- thermessaite (K2Al(SO4)F3): r²SCAN (remark: without LO-TO splitting) highest optical phonon frequency at Γ 1273 cm^-1